Relaxed structures from a DFT study of the step O-SiMe3* + [AlMe2(OiPr)]2 → O-Al2Me3(OiPr)2* + SiMe4 (earlier: SiMe3(NMe2) binds at O-H and loses NMe2 as HNMe2) on α-cristobalite SiO2(101) with 4.9 single silanols per nm²

They can include metastable forms, forms that only their symmetry keeps from distorting, and reference structures, such as a clean host or a free molecule. Many lattices were held, and may come from another functional. Learned potentials proposed many of the starting structures, and made any amorphous part.

A slab (2 Al, 9 C, 38 H, 66 O and 32 Si atoms), relaxed in r2SCAN+rVV10 with the first 40 atoms held:
147
Lattice="12.8567 0 0 -2.0524 12.6918 0 0 0 23" pbc="T T F"
H 7.08 2.814 4.75
H 3.353 5.987 4.75
H -0.375 9.16 4.75
H 8.755 12.333 4.75
H 1.73 0.184 5.224
H 10.859 3.357 5.224
H 7.132 6.53 5.224
H 3.405 9.703 5.224
O 5.86 1.102 6.082
Si 6.589 2.542 6.105
O 2.133 4.275 6.082
Si 2.862 5.715 6.105
O 11.262 7.448 6.082
Si -0.866 8.888 6.105
O 7.535 10.621 6.082
Si 8.264 12.061 6.105
O 9.266 0.518 6.524
O 5.539 3.691 6.524
O 1.812 6.864 6.524
O 10.942 10.037 6.524
Si 2.254 0.294 6.593
O 0 2.816 6.648
Si 11.383 3.467 6.593
O 9.129 5.989 6.648
Si 7.656 6.64 6.593
O 5.402 9.162 6.648
Si 3.929 9.813 6.593
O 1.675 12.335 6.648
O 2.383 1.84 7.04
O 11.512 5.013 7.04
O 7.785 8.186 7.04
O 4.058 11.358 7.04
Si 5.232 0.017 7.095
Si 1.505 3.19 7.095
Si 10.634 6.363 7.095
Si 6.907 9.536 7.095
O 7.806 2.577 7.164
O 4.078 5.75 7.164
O 0.351 8.923 7.164
O 9.48 12.096 7.164
Si 9.108 1.718 7.603
O 10.408 2.677 7.616
Si 5.378 4.892 7.602
O 6.681 5.848 7.617
Si 1.652 8.067 7.607
O 2.956 9.02 7.616
Si 10.776 11.24 7.594
O -0.773 12.19 7.618
O 5.253 0.64 8.589
O 1.54 3.837 8.57
O 10.645 6.997 8.582
O 6.937 10.176 8.573
O 8.94 1.124 9.096
O 5.181 4.311 9.097
O 1.474 7.504 9.114
O 10.524 10.668 9.08
O 0.091 2.149 9.965
Si 0.866 3.573 10.004
O 9.193 5.349 10.02
Si 9.987 6.759 10.034
O 5.468 8.514 9.982
Si 6.261 9.928 10.01
O 1.765 11.672 10.016
Si 4.61 0.389 10.05
O -0.159 4.774 10.34
O 5.249 11.138 10.346
O 3.602 1.609 10.399
O 8.986 7.977 10.385
Si 9.417 1.347 10.629
Si 5.676 4.522 10.626
Si 11.072 10.857 10.587
Si 1.934 7.713 10.656
O -0.33 10.188 10.719
O 10.891 0.736 10.896
O 7.139 3.891 10.861
O 3.41 7.106 10.921
O 9.538 2.917 10.976
O 5.794 6.09 10.991
O -1.634 12.418 10.99
Si 12.443 1.105 11.107
O 2.018 3.586 11.139
Si 8.681 4.278 11.132
Si 4.966 7.468 11.12
O 2.033 9.266 11.078
O 7.414 9.935 11.144
Si 1.172 10.644 11.133
O 5.775 0.408 11.178
O 11.157 6.759 11.154
Si 3.357 2.758 11.512
Si -0.378 5.892 11.495
Si 8.756 9.117 11.515
Si 5.056 12.245 11.519
O 8.364 0.576 11.58
O 4.622 3.761 11.592
O 0.888 6.896 11.588
O 10.033 10.109 11.579
O -0.157 1.795 12.57
O 8.854 4.894 12.623
O 5.224 8.141 12.59
O 1.243 11.339 12.559
H 0.774 1.828 12.839
H 9.758 4.994 12.947
O -0.675 5.148 12.916
H 6.136 8.086 12.914
O 2.985 2.118 12.964
H -0.398 4.227 12.988
O 8.43 8.479 12.973
H 5.05 10.565 12.981
O 4.863 11.511 12.954
H 3.613 1.521 13.387
H 9.163 8.075 13.455
H 11.368 8.539 13.476
H 2.891 8.863 13.559
H 10.156 11.29 13.764
H 1.334 7.021 14.163
Al 1.276 11.32 14.275
H 5.202 0.392 14.513
C 11.406 8.229 14.527
H 0.99 0.299 14.566
H 3.001 6.619 14.587
H 11.641 7.161 14.56
C 2.594 8.722 14.605
C 2.167 7.287 14.816
O 1.46 9.602 14.832
C 10.135 11.66 14.791
H 9.405 12.471 14.852
H 10.407 8.355 14.968
O -0.374 11.116 15.002
C 4.347 0.063 15.114
C -1.358 12.156 15.217
H 4.6 8.504 15.341
H 4.02 10.178 15.337
H 3.742 0.944 15.366
H 9.8 10.849 15.446
C 3.729 9.139 15.518
Al -0.223 9.357 15.564
H 1.876 7.122 15.859
H 2.711 12.414 16.07
H 3.428 9.039 16.565
C -1.312 12.606 16.663
H 0.044 0.742 16.821
H 1.744 0.247 16.937
H -1.596 11.784 17.326
C -0.147 9.163 17.507
H 0.242 8.181 17.803
H -1.135 9.248 17.975
H 0.496 9.914 17.979

A slab (2 Al, 9 C, 38 H, 66 O and 32 Si atoms), relaxed in rev-vdW-DF2 with the first 40 atoms held:
147
Lattice="12.8567 0 0 -2.0524 12.6918 0 0 0 23" pbc="T T F"
H 7.08 2.814 4.75
H 3.353 5.987 4.75
H -0.375 9.16 4.75
H 8.755 12.333 4.75
H 1.73 0.184 5.224
H 10.859 3.357 5.224
H 7.132 6.53 5.224
H 3.405 9.703 5.224
O 5.86 1.102 6.082
Si 6.589 2.542 6.105
O 2.133 4.275 6.082
Si 2.862 5.715 6.105
O 11.262 7.448 6.082
Si -0.866 8.888 6.105
O 7.535 10.621 6.082
Si 8.264 12.061 6.105
O 9.266 0.518 6.524
O 5.539 3.691 6.524
O 1.812 6.864 6.524
O 10.942 10.037 6.524
Si 2.254 0.294 6.593
O 0 2.816 6.648
Si 11.383 3.467 6.593
O 9.129 5.989 6.648
Si 7.656 6.64 6.593
O 5.402 9.162 6.648
Si 3.929 9.813 6.593
O 1.675 12.335 6.648
O 2.383 1.84 7.04
O 11.512 5.013 7.04
O 7.785 8.186 7.04
O 4.058 11.358 7.04
Si 5.232 0.017 7.095
Si 1.505 3.19 7.095
Si 10.634 6.363 7.095
Si 6.907 9.536 7.095
O 7.806 2.577 7.164
O 4.078 5.75 7.164
O 0.351 8.923 7.164
O 9.48 12.096 7.164
Si 9.109 1.713 7.624
O 10.417 2.679 7.647
Si 5.379 4.887 7.624
O 6.69 5.849 7.648
Si 1.653 8.061 7.63
O 2.965 9.021 7.647
Si 10.777 11.235 7.617
O -0.764 12.19 7.649
O 5.25 0.646 8.604
O 1.547 3.852 8.578
O 10.646 7.009 8.593
O 6.941 10.189 8.582
O 8.928 1.106 9.124
O 5.172 4.295 9.128
O 1.464 7.488 9.146
O 10.507 10.655 9.112
O 0.106 2.128 9.976
Si 0.86 3.576 10.017
O 9.198 5.335 10.04
O 5.474 8.501 10.002
Si 6.254 9.937 10.026
Si 4.603 0.389 10.077
Si 9.98 6.765 10.054
O 1.773 11.65 10.053
O -0.198 4.769 10.343
O 3.57 1.607 10.423
O 8.954 7.979 10.404
O 5.218 11.144 10.355
Si 11.084 10.83 10.625
Si 9.433 1.323 10.664
Si 5.693 4.499 10.663
Si 1.946 7.681 10.698
O -0.318 10.128 10.734
O 10.91 0.681 10.919
O 7.157 3.835 10.888
O 3.429 7.051 10.949
O 9.592 2.901 11.018
O 5.849 6.076 11.037
O -1.585 12.397 11.04
Si 12.466 1.086 11.141
O 2.071 9.24 11.142
O 5.768 0.437 11.223
O 2.012 3.624 11.169
Si 8.702 4.257 11.172
O 11.153 6.789 11.191
Si 4.988 7.45 11.16
O 7.408 9.975 11.178
Si 1.18 10.616 11.182
Si -0.397 5.877 11.529
O 8.375 0.564 11.638
Si 3.341 2.763 11.552
O 0.899 6.86 11.649
Si 8.738 9.118 11.556
O 10.043 10.092 11.645
Si 5.045 12.241 11.56
O 4.633 3.749 11.652
O -0.147 1.8 12.61
O 5.236 8.139 12.639
O 1.216 11.317 12.618
O 8.868 4.881 12.675
H 0.795 1.83 12.888
O -0.732 5.107 12.946
O 2.932 2.124 13.012
H -0.452 4.173 13.004
H 9.785 4.959 13.004
H 6.16 8.085 12.966
O 8.369 8.469 13.016
H 5.036 10.53 13.009
O 4.839 11.485 12.996
H 3.562 1.524 13.453
H 9.089 8.033 13.51
H 11.351 8.45 13.586
H 2.889 8.807 13.673
H 10.087 11.254 13.868
H 1.324 6.956 14.271
Al 1.247 11.291 14.349
H 0.934 0.279 14.637
H 5.194 0.361 14.568
H 2.998 6.565 14.729
H 11.595 7.094 14.726
C 11.363 8.17 14.655
C 2.574 8.677 14.724
C 2.15 7.236 14.942
O 1.429 9.561 14.922
C 10.077 11.638 14.898
H 9.345 12.46 14.954
H 10.347 8.316 15.072
O -0.416 11.092 15.09
C 4.335 0.041 15.182
C -1.405 12.138 15.306
H 3.731 0.933 15.433
H 4.582 8.468 15.489
H 3.998 10.152 15.461
C 3.701 9.108 15.65
H 9.738 10.832 15.571
Al -0.264 9.321 15.683
H 1.841 7.072 15.989
H 2.703 12.391 16.144
H 3.387 9.018 16.703
C -1.345 12.613 16.75
H 0.013 0.764 16.899
H 1.722 0.257 17.015
H -1.634 11.802 17.438
C -0.162 9.152 17.638
H 0.209 8.156 17.94
H -1.148 9.271 18.121
H 0.514 9.899 18.092

A slab (2 Al, 9 C, 38 H, 66 O and 32 Si atoms), relaxed in PBEsol with the first 40 atoms held:
147
Lattice="12.8567 0 0 -2.0524 12.6918 0 0 0 23" pbc="T T F"
H 7.08 2.814 4.75
H 3.353 5.987 4.75
H -0.375 9.16 4.75
H 8.755 12.333 4.75
H 1.73 0.184 5.224
H 10.859 3.357 5.224
H 7.132 6.53 5.224
H 3.405 9.703 5.224
O 5.86 1.102 6.082
Si 6.589 2.542 6.105
O 2.133 4.275 6.082
Si 2.862 5.715 6.105
O 11.262 7.448 6.082
Si -0.866 8.888 6.105
O 7.535 10.621 6.082
Si 8.264 12.061 6.105
O 9.266 0.518 6.524
O 5.539 3.691 6.524
O 1.812 6.864 6.524
O 10.942 10.037 6.524
Si 2.254 0.294 6.593
O 0 2.816 6.648
Si 11.383 3.467 6.593
O 9.129 5.989 6.648
Si 7.656 6.64 6.593
O 5.402 9.162 6.648
Si 3.929 9.813 6.593
O 1.675 12.335 6.648
O 2.383 1.84 7.04
O 11.512 5.013 7.04
O 7.785 8.186 7.04
O 4.058 11.358 7.04
Si 5.232 0.017 7.095
Si 1.505 3.19 7.095
Si 10.634 6.363 7.095
Si 6.907 9.536 7.095
O 7.806 2.577 7.164
O 4.078 5.75 7.164
O 0.351 8.923 7.164
O 9.48 12.096 7.164
Si 9.112 1.716 7.618
O 10.414 2.681 7.635
Si 5.381 4.891 7.621
O 6.688 5.85 7.636
Si 1.654 8.064 7.625
O 2.962 9.022 7.636
Si 10.778 11.238 7.611
O -0.765 12.189 7.638
O 5.24 0.613 8.612
O 1.549 3.849 8.574
O 10.642 6.998 8.593
O 6.939 10.181 8.58
O 8.953 1.12 9.121
O 5.197 4.325 9.136
O 1.472 7.513 9.148
O 10.51 10.678 9.11
O 0.106 2.142 9.971
Si 0.868 3.579 10.013
O 5.457 8.52 10.001
Si 6.255 9.94 10.023
Si 4.617 0.386 10.096
O 9.175 5.366 10.06
Si 9.985 6.775 10.057
O 1.758 11.671 10.13
O -0.182 4.773 10.341
O 5.237 11.158 10.349
O 3.609 1.623 10.427
O 8.987 8.006 10.406
Si 11.064 10.864 10.627
Si 9.432 1.357 10.663
Si 5.682 4.542 10.68
Si 1.929 7.706 10.704
O -0.345 10.162 10.752
O 10.91 0.747 10.959
O 9.557 2.933 11.005
O 7.142 3.899 10.952
O 3.412 7.101 10.973
O -1.608 12.426 11.04
O 5.81 6.114 11.061
O 5.79 0.434 11.225
Si 12.471 1.124 11.152
O 2.021 3.625 11.156
Si 8.695 4.295 11.198
O 11.163 6.786 11.182
Si 4.968 7.495 11.175
O 2.023 9.254 11.17
O 7.404 9.966 11.17
Si 1.143 10.629 11.232
Si 3.351 2.774 11.544
Si -0.392 5.876 11.521
O 8.383 0.585 11.628
O 0.895 6.861 11.644
Si 8.742 9.134 11.555
O 10.022 10.135 11.647
Si 5.071 12.248 11.555
O 4.62 3.779 11.652
O -0.092 1.842 12.606
O 5.228 8.203 12.638
O 8.92 4.894 12.696
O 1.156 11.281 12.689
H 0.866 1.89 12.836
O -0.738 5.109 12.932
H 6.161 8.167 12.944
O 2.923 2.132 12.994
H -0.462 4.171 12.98
H 9.856 4.994 12.969
O 8.378 8.491 13.011
H 4.986 10.52 12.966
O 4.903 11.493 12.991
H 3.505 1.461 13.402
H 9.118 8.121 13.538
H 11.137 8.506 13.647
H 2.596 8.623 13.807
H 9.747 11.002 14.26
Al 1.096 11.269 14.416
H 0.572 0.176 14.522
H 5.168 0.15 14.701
H 1.03 6.892 14.662
H 11.405 7.117 14.745
C 11.151 8.191 14.707
C 2.323 8.625 14.881
O 1.219 9.55 15.028
H 10.14 8.31 15.145
O -0.591 11.105 15.101
H 2.701 6.522 15.155
C 9.887 11.503 15.231
C 2.166 12.68 15.242
H 3.702 0.964 15.332
C 1.873 7.239 15.283
C -1.593 12.122 15.334
H 9.112 12.281 15.333
H 3.795 10.141 15.4
H 4.369 8.459 15.538
C 3.5 9.119 15.696
Al -0.493 9.352 15.74
H 9.731 10.766 16.041
H 1.573 7.223 16.348
H 2.433 12.403 16.278
C 0.702 0.095 16.674
H 1.715 0.524 16.73
H -0.027 0.907 16.834
H 3.252 9.124 16.771
H -1.464 12.053 17.492
C -0.498 9.239 17.697
H -0.234 8.225 18.048
H -1.499 9.455 18.116
H 0.21 9.942 18.171
